* substrate-free HfO2 film with a thickness of 3 cation layers, cut parallel to the (111) plane of the polar Pca21 crystal, P_s along c, 1×2 surface mesh, O²⁻ added to and removed from the positive and negative faces respectively, 1 each per 90 Å² cell: r2SCAN+rVV10 (remark: not checked against measurements) mean QTAIM charge of the cations in cation plane 1 from the surface at the positive end of the polarization 2.63 e, mean QTAIM charge of the cations in cation plane 2 from the surface at the positive end of the polarization 2.66 e, mean QTAIM charge of the cations in cation plane 3 from the surface at the positive end of the polarization 2.63 e